First-principles data

| Formula | Space group | System | Method | Remark | Substitutional energy [eV] |
|---|---|---|---|---|---|
| NaNbO3 | R3c | Hg substituting for Na, 1 in 8 | LDA | doubtful: it includes the strain energy of another functional's geometry | 4.46 |
| ZrTi2NiSi4 | Pm | Hf substituting for Zr, 1 in 4 | HSE06 | doubtful: it includes the strain energy of another functional's geometry | 0.28 |
| Sc2FeCo3 | R-3m | Ti_Sc defect, 1 in every 8 substituted | r2SCAN+rVV10 | doubtful | 0.21 |
| InAl3As3Sb | Pm | Zn_Al defect (next to 4 As), 1 in every 12 substituted | PBEsol | - | 0.86 |